| compound | theory | result |
|---|---|---|
| Zr3GeO8(101) with a PtCoO2(11-20) overlayer | r2SCAN+rVV10 | d_min (film–substrate) 1.86 Å; dipole-induced potential shift at the interface 0.401 eV |
| I4/mmm HfH2(101) on Fdd2 Ag2O3(010) | r2SCAN+rVV10 | d_min (film–substrate) 1.87 Å; dipole-induced potential shift at the interface -2.53 eV |
| Si2N2O(100) with a trigonal Pr2O3(01-11) overlayer | r2SCAN+rVV10 | d_min (film–substrate) 1.60 Å |
| RbH(100) with a TmIn3(100) overlayer | r2SCAN+rVV10 | d_min (film–substrate) 2.16 Å; dipole-induced potential shift at the interface 3.43 eV |
| PbZrO3(001) with a HfSi2(010) overlayer | r2SCAN+rVV10 | d_min (film–substrate) 2.14 Å; dipole-induced potential shift at the interface 1.52 eV |
| Si(100) with a RbF(100) overlayer, lattice match 2 | r2SCAN+rVV10 | d_min (film–substrate) 1.71 Å; dipole-induced potential shift at the interface -2.46 eV |
| Bi12GeO20(110) with a Nb2Se(001) overlayer | r2SCAN+rVV10 | d_min (film–substrate) 1.85 Å; dipole-induced potential shift at the interface 0.514 eV |
| MgSc2S4(100) with a fcc Co(100) overlayer | r2SCAN+rVV10 | d_min (film–substrate) 2.21 Å; dipole-induced potential shift at the interface -1.20 eV |